Calculated properties

We ran WC on SnMoO4F2 (space group Pmmm) (at 6 gigapascals) and found that its N(E) within ~0.2 eV of EF is 0.234 states/eV per atom. When Au3Ag3Sn2 (space group Pmm2) is calculated with PBE (remark: doubtful: it includes the strain energy of another functional's geometry), the formation energy per atom is -0.04 eV atom⁻¹. When W2MoSi6 (space group C222) ((100) in-plane biaxial strain of +0.5%) is calculated with PET-OMAD-S (machine-learned potential), the E(ε) − E(0) is 0.982 meV atom⁻¹ and the mean in-plane normal stress in the tension-positive convention is 2.300 GPa. When Pd3Cd7 (space group Im-3m) is calculated with PET-OMat-S (machine-learned potential), the GH is 6.11 GPa, the aggregate Young's modulus Y (VRH) is 17.74 GPa, the elastic constant C11 is 79.00 GPa, the elastic constant C12 is 52.39 GPa, the elastic constant C44 is 3.41 GPa and the νH is 0.452. When HfZrO4 (HZO) (space group P21/c) is calculated with PBE, the formation energy per atom is -3.43 eV atom⁻¹. We ran r2SCAN on Ba3ZrSn2O9 (space group P4/mmm) and found that its average volume per atom is 14.4 Å^3/atom. When HgCdSTe (space group R3m) is calculated with Stillinger-Weber (force field), the elastic constant C44 is 20.10 GPa. When SrPCl (space group I4mm) is calculated with PBEsol, the average volume per atom is 28.3 Å^3/atom. We ran PET-OMAD-S (machine-learned potential) on GaAlN2 (space group P3m1) and found that its average volume per atom is 10.9 Å^3/atom. We ran PBEsol on TiAg3 (space group Pm-3m) and found that its lowest optical-branch frequency at the BZ center (negative for an imaginary mode) is 100.4 cm^-1. When CuPt-ordered InGaP2 ((0001) in-plane biaxial strain of +0.75%) is calculated with GFN1-xTB (tight binding), the average volume per atom is 24.4 Å^3/atom. When Mg4CdHgO6 (space group P2/m) is calculated with HSE06@PBE, the computed minimum direct band gap is 2.937 eV.